Calculated properties

Q: What does HSE06 on r2SCAN geometries give for interstitial H at the (110) antiphase boundary in SiC (F-43m, #216) (after shear displacement parallel to the boundary plane, starting from the ideal structure, defect charge q = +1) (remark: not checked against measurements)?
A: The segregation energy at the lowest-energy site in the fault (negative = bound) is -0.760 eV.

Q: What does RPBE on rescaled r2SCAN geometries (VASP) give for Te substituting for Ru at an intrinsic stacking fault (ISF) on (111) in Ru (Fm-3m, #225) (remark: not checked against measurements; the reference site may not be converged)?
A: The E_seg at the site nearest the fault plane, negative for binding is 0.795 eV and the E_seg at the most stable site near the fault, negative for binding is -0.024 eV.